Computed values

We ran r2SCAN+rVV10 on one antimony atom on an unsupported hexagonal BN monolayer with a 21.8° tilt boundary of five- and seven-membered rings, with N-N bonds (at the transition state for passing through) and found that its out-of-plane position relative to the sheet center plane is -0.12 Å, its QB(Sb) is 1.50 e, its Sb magnetic moment (Hirshfeld) is 0.54 μB, its net spin moment is 1 μB, its nearest-neighbour Sb–N distance is 1.99 Å and its nearest-neighbour Sb–B distance is 2.09 Å.

We ran r2SCAN+rVV10 on one Cs atom on a free-standing 1H-MoS2 sheet with a MoS3 vacancy complex cut from the top side, three S neighbours of the missing Mo being absent (at the transition state for passing through) and found that its out-of-plane position relative to the sheet center plane is -0.34 Å, its QB(Cs) is 0.67 e, its Cs magnetic moment (Hirshfeld) is 0.01 μB, its net spin moment is 1 μB, its nearest-neighbour Cs–S distance is 2.92 Å and its nearest-neighbour Cs–Mo distance is 3.11 Å.

When single W atom on suspended single-layer GaSe with one V_Se in the top face (where it lands from above) is calculated with r2SCAN+rVV10 (remark: this method missed its lab check), the out-of-plane position relative to the sheet center plane is 2.57 Å.

When one Ag atom on a free-standing 1H-WSe2 sheet with a WSe3 vacancy complex cut from the top side, three Se neighbours of the missing W being absent (at the transition state for passing through) is calculated with r2SCAN+rVV10, the out-of-plane position relative to the sheet center plane is -1.44 Å, the QB(Ag) is 0.10 e, the Ag magnetic moment (Hirshfeld) is 0.04 μB, the net spin moment is 1 μB, the nearest-neighbour Ag–Se distance is 2.61 Å and the nearest-neighbour Ag–W distance is 2.76 Å.

We ran r2SCAN+rVV10 on one Na atom on a free-standing 1H-MoS2 sheet with a MoS3 vacancy complex cut from the top side, three S neighbours of the missing Mo being absent (at the transition state for passing through) and found that its out-of-plane position relative to the sheet center plane is -0.46 Å, its QB(Na) is 0.81 e, its Na magnetic moment (Hirshfeld) is 0.02 μB, its net spin moment is 1 μB, its nearest-neighbour Na–S distance is 2.45 Å and its nearest-neighbour Na–Mo distance is 3.05 Å.

We ran r2SCAN+rVV10 on one Ga atom on free-standing monolayer h-BN with a single N vacancy (where it lands from above) (remark: this method missed its lab check) and found that its out-of-plane position relative to the sheet center plane is 1.87 Å.

When one W atom on free-standing monolayer 1H-MoSe2 with a vacancy of one Mo and three of its Se neighbours (cut from the upper face) (where it lands from above) is calculated with r2SCAN+rVV10 (remark: this method missed its lab check), the out-of-plane position relative to the sheet center plane is 0.16 Å.

We ran r2SCAN+rVV10 on one In atom on a free-standing 1H-MoS2 sheet with a MoS3 vacancy complex cut from the top side, three S neighbours of the missing Mo being absent (at the transition state for passing through) and found that its out-of-plane position relative to the sheet center plane is -0.50 Å, its QB(In) is 0.80 e, its In magnetic moment (Hirshfeld) is 0.05 μB, its net spin moment is 1 μB, its nearest-neighbour In–S distance is 2.46 Å and its nearest-neighbour In–Mo distance is 2.81 Å.